Simulation summary

RbZnInAs2 (C2/m); SG4; effective mass of electrons 0.09 m_0
orthorhombic Ag3Pd3Cd2 (Fmmm); DFT (PBEsol) (remark: doubtful: the cell and its end members may not have kept one structure); excess enthalpy over a mechanical mixture of Pm-3m Ag3Cd and Pm-3m Pd3Cd -81.50 meV/atom
monoclinic PdTa2Te6 (C2/m); r²SCAN+rVV10; mean layer spacing 6.744 Å
monoclinic TiWO5(010) surface (Cm), 3.8 Å film; HISS; E_vac − E_CBM 3.53 eV
Hf2PtSi3 (Fmmm); PET-OMat-S (machine-learned potential); bulk modulus K 157 GPa
tetragonal LaPtBN(100) surface (P4/nmm), 3.8 Å film; r2SCAN meta-GGA; surface energy σ 1.43 J m-2
orthorhombic trilead tetraoxide (Pb3O4) (Pbam), P incorporated on the Pb sublattice (P_Pb) (site 1 of 2), 1 in 12; r2SCAN meta-GGA; b lattice parameter 9.731 Å; unit-cell edge length c 3.391 Å; mean dopant-site bond length (CN = 6) 1.757 Å; change in average atomic volume -4.503 %
cubic Cs2MnI6 (Fm-3m); PET-OMat-S (machine-learned potential); formation energy from the elements -1.02 eV/atom
monoclinic Pt3CuAl8 (C2/m); vdW-DF; near-Fermi-level density of states (DOS, window half-width ≈ 0.4 eV) 0.367 states/eV per atom
triclinic ReSi5N8 (P1), far pair; r2SCAN meta-GGA; net μ_spin per cell 2 μB; highest spin moment of any atom 0.492 μB
trigonal ScInW2O8 (P-3m1); r2SCAN meta-GGA; onset of the high-absorption region (α ≥ 10/μm) 4.385 eV; R(589 nm) 11.98 %; refractive index at 589 nm 2.059; extinction coefficient κ (λ = 589 nm) 0.000; refractive index at 193 nm 1.879; extinction coefficient κ (λ = 193 nm) 1.595
Mg3PdAl3Ge2 (P-62m), (10-10) surface, 11.7 Å film; r2SCAN meta-GGA; surface energy σ 0.93 J m-2
Zr3O (P6322), Re substituting for Zr, 1 in 18; r2SCAN meta-GGA; near-Fermi-level density of states (DOS, window half-width ≈ 0.4 eV) 0.612 states/eV per atom
tetragonal Ru2NiB2 (P4/mbm), Al incorporated on the Ni sublattice (Al_Ni), 1 in 8; r2SCAN meta-GGA; cell parameter a 5.398 Å; unit-cell edge length c 3.332 Å; mean dopant-site bond length (CN = 4) 2.272 Å; change in average atomic volume 0.782 %
hexagonal TiIr3(0001) surface (P6_3/mmc), 8.8 Å film; r²SCAN+SOC; near-Fermi-level density of states (DOS, window half-width ≈ 0.2 eV) 1.113 states/eV per atom
In8Te2Se3S3, neutral antisite Se on the In sublattice (Se_In) (site 7 of 8) in a sheet, 32-atom cell; r2SCAN meta-GGA (remark: doubtful: the cell, or its vacuum, may be too small for this result); geometric thickness (center to center of the outermost atoms) 5.980 Å; avg. 1NN radial relaxation around the defect (+ outward, − inward) 0.281 Å; maximum host-atom displacement Δr_max 0.686 Å